{"compound": "CeAgCd", "space_group": "P-62m", "system": "on the lattice of CeCuCd", "method": "HSE12s", "DOS near EF (about ±0.2 eV) [states/eV per atom]": 0.891}
{"compound": "B2 RuV", "space_group": "Pm-3m", "system": "uniaxially strained by +2.4% along [111], zero transverse strain", "method": "SCAN", "DOS near EF (about ±0.2 eV) [states/eV per atom]": 1.562, "average electron speed at the Fermi level [10⁵ m/s]": 3.142, "strain energy Es [meV/atom]": 7.908, "uniaxial stress (+ tensile, − compressive) [GPa]": 9.309}
{"compound": "Ti7Ir", "space_group": "Fm-3m", "method": "HSE06", "remark": "doubtful: the average over energy may be far from the value at the Fermi level itself, and can even change the other way", "DOS near EF (about ±0.2 eV) [states/eV per atom]": 1.141}
{"compound": "AuCr3", "space_group": "Pm-3n", "method": "AM05", "DOS near EF (about ±0.2 eV) [states/eV per atom]": 1.131}
{"compound": "ZnP2", "space_group": "R3m", "method": "HSE06", "DOS near EF (about ±0.2 eV) [states/eV per atom]": 0.267, "average electron speed at the Fermi level [10⁵ m/s]": 11.02}
{"compound": "Co5Ni3Fe2", "space_group": "Amm2", "system": "on the lattice of Co5Ni3Pt2", "method": "r2SCAN", "DOS near EF (about ±0.2 eV) [states/eV per atom]": 0.902, "spin polarisation in the vicinity of the Fermi level [%]": -71.14, "largest atomic spin magnetic moment [μB]": 2.967}
{"compound": "ReCsCl6", "space_group": "R-3m", "system": "pressurized to 2 GPa", "method": "PBEsol", "DOS near EF (about ±0.2 eV) [states/eV per atom]": 0.521, "spin polarisation in the vicinity of the Fermi level [%]": 97.06, "largest atomic spin magnetic moment [μB]": 1.083}
{"compound": "MnMoPtNi", "space_group": "Pmmm", "method": "PBEsol+SOC", "remark": "doubtful", "DOS near EF (about ±0.2 eV) [states/eV per atom]": 0.865, "largest atomic spin magnetic moment [μB]": 2.424, "highest atom-resolved orbital moment mL in absolute value [μB]": 0.035}
{"compound": "ZrWSe4", "space_group": "P2/m", "method": "HSE06", "DOS near EF (about ±0.2 eV) [states/eV per atom]": 0.431}
{"compound": "Ga2Ti6N", "space_group": "Fm-3m", "method": "HSE06", "DOS near EF (about ±0.2 eV) [states/eV per atom]": 0.979}
{"compound": "Hf3ScP4", "space_group": "P3m1", "method": "PBEsol", "DOS near EF (about ±0.2 eV) [states/eV per atom]": 0.317}
{"compound": "Cu5RuWNb", "space_group": "Pmm2", "system": "in the unit cell of NbWRuCo5", "method": "r2SCAN", "DOS near EF (about ±0.2 eV) [states/eV per atom]": 0.822}
{"compound": "Ni4CoMn", "space_group": "Pmmm", "method": "LDA", "DOS near EF (about ±0.2 eV) [states/eV per atom]": 1.372, "spin polarisation in the vicinity of the Fermi level [%]": 4.37, "largest atomic spin magnetic moment [μB]": 1.664}
{"compound": "RhTlSe2", "space_group": "R-3m", "method": "r2SCAN", "DOS near EF (about ±0.2 eV) [states/eV per atom]": 0.304, "average electron speed at the Fermi level [10⁵ m/s]": 3.468, "shear modulus (VRH average) [GPa]": 22.71, "VRH-averaged elastic modulus E [GPa]": 60.52, "single-crystal elastic constant C11 [GPa]": 118.9, "single-crystal elastic constant C12 [GPa]": 43.37}
{"compound": "CuPt7", "space_group": "Fm-3m", "system": "pressurized to 2.5 GPa", "method": "vdW-DF-cx", "DOS near EF (about ±0.2 eV) [states/eV per atom]": 1.220}
{"compound": "Nb3B4", "space_group": "Immm", "method": "rMS-RPBEl", "DOS near EF (about ±0.2 eV) [states/eV per atom]": 0.290}